With PET-MAD-S 1.6 (machine-learned potential), we obtain for B6MgY2 (P6/mmm, hexagonal) an elastic stiffness constant C44 of 102.1 GPa, a νH of 0.166, a longitudinal wave speed cL in a polycrystal of 8.199 km/s, a S-wave velocity of the polycrystalline material of 5.190 km/s and a θD from elastic constants of 755.8 K.

With PET-MAD-S 1.6 (machine-learned potential), we obtain for SnGe12Si3 (P3m1) an elastic stiffness constant C44 of 32.50 GPa, a νH of 0.253, a HV (empirical estimate) of 5.780 GPa, a longitudinal wave speed cL in a polycrystal of 4.896 km/s, a S-wave velocity of the polycrystalline material of 2.814 km/s and a θD from elastic constants of 326.9 K.

Calculations on AsO6SbSr (P312, trigonal) with SevenNet-0 (machine-learned potential) yield an elastic stiffness constant C44 of 37.55 GPa, a νH of 0.295, a longitudinal wave speed cL in a polycrystal of 5.647 km/s, a S-wave velocity of the polycrystalline material of 3.047 km/s and a θD from elastic constants of 419.8 K.

Calculations on Cd5OS4 (I-4m2, tetragonal) with PET-OMAD-S (machine-learned potential) yield an elastic stiffness constant C44 of 21.82 GPa, a νH of 0.389, a longitudinal wave speed cL in a polycrystal of 4.122 km/s, a S-wave velocity of the polycrystalline material of 1.760 km/s and a θD from elastic constants of 209.2 K.

Calculations on ordered Mg0.25Hg0.25Zn0.5Se (P3m1, trigonal) with MACE-MPA-0+D3(BJ) (machine-learned potential) yield an elastic stiffness constant C44 of 13.31 GPa, a νH of 0.361, a longitudinal wave speed cL in a polycrystal of 3.706 km/s, a S-wave velocity of the polycrystalline material of 1.726 km/s and a θD from elastic constants of 197.3 K.

Calculations on GeO6TeZn (P312, trigonal) with SevenNet-l3i5+D3(BJ) (machine-learned potential) yield an elastic stiffness constant C44 of 36.54 GPa, a νH of 0.322, a longitudinal wave speed cL in a polycrystal of 5.882 km/s, a S-wave velocity of the polycrystalline material of 3.016 km/s and a θD from elastic constants of 451.3 K.

Calculations on AlSbTeZn (R3m, rhombohedral) with PET-OMat-S (machine-learned potential) yield an elastic stiffness constant C44 of 23.11 GPa, a νH of 0.264, a longitudinal wave speed cL in a polycrystal of 4.099 km/s, a S-wave velocity of the polycrystalline material of 2.321 km/s and a θD from elastic constants of 247.6 K.

Calculations on CoCrSe2 (P-31m, trigonal) with r2SCAN (remark: doubtful) yield an elastic stiffness constant C44 of 34.26 GPa, a νH of 0.348, a longitudinal wave speed cL in a polycrystal of 4.700 km/s, a S-wave velocity of the polycrystalline material of 2.270 km/s and a θD from elastic constants of 294.9 K.

Calculations on Cl6InMgRb (P312, trigonal) with PET-OMAD-S (machine-learned potential) yield an elastic stiffness constant C44 of 6.23 GPa, a νH of 0.317, a longitudinal wave speed cL in a polycrystal of 3.001 km/s, a S-wave velocity of the polycrystalline material of 1.554 km/s and a θD from elastic constants of 167.0 K.

Calculations on ordered MgGe0.5Si0.5As2 (I-42m, tetragonal) with PBEsol yield an elastic stiffness constant C44 of 25.61 GPa and a νH of 0.342.

With MACE-MPA-0 (machine-learned potential), we obtain for Zr3V3C2N4 (P3m1) an elastic stiffness constant C44 of 140.5 GPa, a νH of 0.287, a longitudinal wave speed cL in a polycrystal of 7.854 km/s, a S-wave velocity of the polycrystalline material of 4.294 km/s and a θD from elastic constants of 647.4 K.

With PBEsol, we obtain for ordered Ti1.5Zr0.5CAs (P3m1, trigonal) an elastic stiffness constant C44 of 151.3 GPa, a νH of 0.305, a longitudinal wave speed cL in a polycrystal of 6.747 km/s, a S-wave velocity of the polycrystalline material of 3.571 km/s and a θD from elastic constants of 497.0 K.